Simulation summary

HSE06 ΔSCF on r2SCAN+rVV10 geometries predicts that a surface Hf atom (bonded to 6 O; 0.9 Å below the adsorbate-free surface's top heavy atom) beside intact adsorbed hexafluorobutadiene on clean m-HfO2(001) (coverage 0.95 × 10¹⁴ cm⁻²) (remark: its lab check passed, but had no case like this; the surface is metastable, as it has a lower form; its calibration, in a metal, may not carry over; at best metastable, as a reacted form is lower; a bond of the surface opens; less sure for a transition metal in a compound) has a core-level Hf 4f7/2 binding energy (from the vacuum level of the adsorbate-free surface, calibrated to one measured line) of 22.14 eV.
PBEsol ΔSCF on r2SCAN geometries predicts that the sulfur-vacancy pair (S_C–V_C) in 4H-SiC (4H polytype, charge 0, on the C site with 4 Si at 1.88 to 1.90 Å, atom: C with 4 Si at 1.86 to 2.20 Å, 3.0 Å from the defect) (remark: such values missed their lab check) has a core-level C 1s binding-energy shift (relative to the same site in the perfect crystal) of -0.45 eV and a core-level C 1s binding-energy shift (relative to the mean over C's sites in the perfect crystal) of -0.42 eV.